| Formula | Space group | Functional | Calculated band gap [eV] |
|---|---|---|---|
| Cs₂F₆Pb | Fm-3m | PBEsol | 3.99 |